Simulation summary

Q: What does r2SCAN give for CaZn4 [Cmcm, no. 63]?
A: The unscreened intraband plasma energy is 5.68 eV, the lowest principal unscreened plasma frequency is 5.33 eV, the lowest-energy plasmon is 11.16 eV, the −Re(ε)/Im(ε) at a wavelength of 633 nm is 1.2, the opaque-surface solar absorptance α_sol is 26 % and the light transmittance τv of a 10 nm layer is 27 %.

Task: estimate the r2SCAN result for Y2AuSn [P21/m].
Answer: absorptive part of the interband relative permittivity at 0.5 eV 38, absorptive part of the interband relative permittivity at 0.75 eV 14, absorptive part of the interband relative permittivity at 1 eV 14, absorptive part of the interband relative permittivity at 1.25 eV 17, absorptive part of the interband relative permittivity at 1.5 eV 22 and absorptive part of the interband relative permittivity at 2 eV 17

Task: estimate the r2SCAN result for the 119Sn Mössbauer parameters of Au3AlSn [C2/m, no. 12].
Answer: Sn Mössbauer shift δ (w.r.t. CaSnO3 or SnO2) 2.32 mm/s, quadrupolar splitting for Sn 0.39 mm/s, principal EFG component Vzz at the Sn site -4.73 ×10²¹ V/m² and asymmetry parameter of the electric field gradient at Sn 0.11

Task: estimate the r2SCAN+U result for V2O3F [Cmcm, no. 63].
Answer: average Bader charge of V 2.11 e, average Bader charge of O -1.15 e and average Bader charge of F -0.76 e